First-principles data

formation of NH₂* and HI* from NH₃* and I* on Si-terminated MoSi₂(10-11) (hexagonal phase) / harmonic transition-state theory on RPBE//rev-vdW-DF2 / log10 of the reverse rate constant in s⁻¹ at 300 °C, per site at unit coverages 7.3
reaction cyclo[CH(SiH3)CHCHCHCH]* → cyclo[CH(SiH2)CHCHCHCH]* + H* on Si/Ti-terminated C54-TiSi2(131) (axes a < b < c) / harmonic transition-state theory on optB88-vdW//rev-vdW-DF2 (remark: the same calculation in rev-vdW-DF2 missed its lab check on barriers; an adsorbate has partly split) / log10 of the reverse rate constant in s⁻¹ at 300 °C, per site at unit coverages 12.4
SiH₃SiHSiH₃* → SiH₃SiH* + SiH₃* on Si-terminated TaSi₂(10-12) / harmonic transition-state theory on rev-vdW-DF2 (remark: this method missed its lab check on barriers; the saddle has no imaginary mode on a rigid slab; the saddle is mainly another motion than the bond's breaking; further bonds break past the saddle) / log10 of the reverse rate constant in s⁻¹ at 300 °C, per site at unit coverages 4.2
reaction Rh(CH3CH(CH2)CH3)(PF3)2* → Rh(CH3C(CH2)CH3)(PF3)2* + H* on Al/Rh-terminated RhAl(110) / harmonic transition-state theory on r2SCAN+rVV10//rev-vdW-DF2 (remark: the same calculation in rev-vdW-DF2 missed its lab check on barriers; a bond is so stretched that an adsorbate may be little more than its pieces; further bonds break past the saddle) / log10 of the reverse rate constant in s⁻¹ at 300 °C, per site at unit coverages 4.0
the reaction RuH2(PF3)4* + H* → RuH(PF3)4* + H2* on Ru(0001) / harmonic transition-state theory on RPBE//rev-vdW-DF2 (remark: a bond is so stretched that an adsorbate may be little more than its pieces; only an estimate, as no saddle converged) / log10 of the reverse rate constant in s⁻¹ at 300 °C, per site at unit coverages 6.2
CCCCC(a) → CCC(a) + C2(a), NiSi(111), Ni/Si termination / harmonic transition-state theory on RPBE//rev-vdW-DF2 / log10 of the reverse rate constant in s⁻¹ at 300 °C, per site at unit coverages -1.1
surface dissociation step Al(CH₃)₃Cl* + * → Al(CH₃)₃* + Cl* on Al/Sc-terminated Al₃Sc(111) / harmonic transition-state theory on r2SCAN+rVV10//rev-vdW-DF2 (remark: the same calculation in rev-vdW-DF2 missed its lab check on barriers; the path may rise further; only an estimate, as no saddle converged) / log10 of the reverse rate constant in s⁻¹ at 300 °C, per site at unit coverages 7.6
reaction Mo((CH3)3CN)2(HN(CH3)2)(N(CH3)2)N* → Mo((CH3)3CN)2(N(CH3)2)N* + HN(CH3)2* on Mo/N-terminated β-Mo2N(001) / harmonic transition-state theory on rev-vdW-DF2 (remark: this method missed its lab check on barriers; the program warned about an electronic state; only an estimate, as no saddle converged) / log10 of the reverse rate constant in s⁻¹ at 300 °C, per site at unit coverages -1.4
reaction H2* + Cl* → HCl* + H* on Ir(111) precovered with 5.8 I per nm², lateral cell area: 1.03 nm² / harmonic transition-state theory on r2SCAN+rVV10//rev-vdW-DF2 (remark: the same calculation in rev-vdW-DF2 missed its lab check on clean surfaces' barriers) / log10 of the reverse rate constant in s⁻¹ at 300 °C, per site at unit coverages 6.3
surface step WOF₄* + Zn* → WOF₃* + ZnF* on the (110) face of tungsten / harmonic transition-state theory on rev-vdW-DF2 (remark: this method missed its lab check on barriers; only an estimate, as no saddle converged) / log10 of the reverse rate constant in s⁻¹ at 300 °C, per site at unit coverages 8.4
the reaction SiClI2* → SiI2* + Cl* on Si-terminated tetragonal WSi2(112) / harmonic transition-state theory on optB88-vdW//rev-vdW-DF2 (remark: the same calculation in rev-vdW-DF2 missed its lab check on barriers; a pose with a barely broken bond is lower; no saddle was found on the path) / log10 of the reverse rate constant in s⁻¹ at 300 °C, per site at unit coverages 6.7
reaction Rh(MeCp)(chd)* → Rh(MeCp)* + chd* on Rh(111), chd: 1,3-cyclohexadiene / harmonic transition-state theory on RPBE//rev-vdW-DF2 (remark: the saddle is mainly another motion than the bond's breaking) / log10 of the reverse rate constant in s⁻¹ at 300 °C, per site at unit coverages -10.4 / common logarithm of the reaction probability per molecule striking the surface from the gas at 300 °C -18.3
CpTiCl3* + AlH₂* → CpTiCl2* + AlH₂Cl* on the Al-terminated γ-TiAl(110) surface / harmonic transition-state theory on optB88-vdW//rev-vdW-DF2 (remark: the same calculation in rev-vdW-DF2 missed its lab check on barriers; a bond is so stretched that an adsorbate may be little more than its pieces) / log10 of the reverse rate constant in s⁻¹ at 300 °C, per site at unit coverages 0.8
elementary step NH₃* + O* → NH₂* + OH* on N/Ti-terminated TiN(100) / harmonic transition-state theory on rev-vdW-DF2 (remark: this method missed its lab check on barriers; no saddle was found on the path) / log10 of the reverse rate constant in s⁻¹ at 300 °C, per site at unit coverages 13.1
Al–amidinate bond cleavage on Al/Ni-terminated NiAl(110) (Al(iPr-amd)(CH₃)₂* → Al(CH₃)₂* + iPr-amd*), iPr-amd: N,N'-diisopropylacetamidinate / harmonic transition-state theory on RPBE//rev-vdW-DF2 / log10 of the reverse rate constant in s⁻¹ at 300 °C, per site at unit coverages 5.5 / common logarithm of the reaction probability per molecule striking the surface from the gas at 300 °C -21.4
dissociation of adsorbed Cu(CF₃C(O)CC(CF₃)O) into adsorbed Cu and adsorbed CF₃C(O)CC(CF₃)O on Al-terminated θ-CuAl₂(001) / harmonic transition-state theory on optB88-vdW//rev-vdW-DF2 (remark: the same calculation in rev-vdW-DF2 missed its lab check on barriers; the surface itself rearranges) / log10 of the reverse rate constant in s⁻¹ at 300 °C, per site at unit coverages 5.4
Mo(110)-mediated dissociation MoO((CH₃)₃CN)_ad → Mo((CH₃)₃CN)_ad + O_ad / harmonic transition-state theory on rev-vdW-DF2 (remark: this method missed its lab check on barriers; a bond is so stretched that an adsorbate may be little more than its pieces; a ligand is bound by another atom than usual; the saddle has no imaginary mode on a rigid slab; the barrier may be too low, as DFT didn't follow the whole path; an earlier saddle may be higher) / log10 of the reverse rate constant in s⁻¹ at 300 °C, per site at unit coverages 7.8
decomposition of adsorbed cyclic CH(SiI₃)CHCHCHCH to adsorbed cyclopentadienyl and adsorbed SiI₃ on the silicon-terminated (011) surface of PtSi (axes ordered b < a < c) / harmonic transition-state theory on r2SCAN+rVV10//rev-vdW-DF2 (remark: the same calculation in rev-vdW-DF2 missed its lab check on barriers; a pose with a barely broken bond is lower) / log10 of the reverse rate constant in s⁻¹ at 300 °C, per site at unit coverages -1.5
surface dissociation step Si₂H₆* + * → SiH₃SiH₂* + H* on Co/Si-terminated CoSi₂(110) / harmonic transition-state theory on RPBE//rev-vdW-DF2 (remark: a bond is so stretched that an adsorbate may be little more than its pieces; it probably has a faster way to split; no saddle was found on the path; a reactant or product has no intact minimum; further bonds break past the saddle) / log10 of the reverse rate constant in s⁻¹ at 300 °C, per site at unit coverages 4.1
Ru(C₂H₅)Cl₃* + H* → RuCl₃* + C₂H₆* on Al-terminated RuAl(100) / harmonic transition-state theory on rev-vdW-DF2 (remark: this method missed its lab check on barriers; a bond is so stretched that an adsorbate may be little more than its pieces) / log10 of the reverse rate constant in s⁻¹ at 300 °C, per site at unit coverages 8.7
the reaction SiH3I* → SiH3* + I* on Si/Ti-terminated Ti5Si3(0001) / harmonic transition-state theory on RPBE//rev-vdW-DF2 (remark: its magnetic state may differ from rev-vdW-DF2's; the program warned about an electronic state; it probably has a faster way to split) / log10 of the reverse rate constant in s⁻¹ at 300 °C, per site at unit coverages -3.2 / common logarithm of the reaction probability per molecule striking the surface from the gas at 300 °C 0.0
the reaction NbCp(CO)4* → NbCp(CO)3* + CO* on Si-terminated NbSi2(10-12) / harmonic transition-state theory on optB88-vdW//rev-vdW-DF2 (remark: the same calculation in rev-vdW-DF2 missed its lab check on barriers; the surface itself rearranges) / log10 of the reverse rate constant in s⁻¹ at 300 °C, per site at unit coverages -2.6
N,N'-dimethylacetamidinate (Me-amd) dissociation Al(Me-amd)Cl₂* → AlCl₂* + Me-amd* on Al/Ir-terminated IrAl(110), Me-amd: N,N'-dimethylacetamidinate / harmonic transition-state theory on optB88-vdW//rev-vdW-DF2 (remark: the same calculation in rev-vdW-DF2 missed its lab check on barriers; a lower minimum than the products' lies just after the saddle) / log10 of the reverse rate constant in s⁻¹ at 300 °C, per site at unit coverages 13.1
reaction C₂H₆(a) → C₂H₅(a) + H(a) on IrSi(011), Si termination, b < a < c axis convention / harmonic transition-state theory on RPBE//rev-vdW-DF2 / log10 of the reverse rate constant in s⁻¹ at 300 °C, per site at unit coverages 0.6 / common logarithm of the reaction probability per molecule striking the surface from the gas at 300 °C -14.0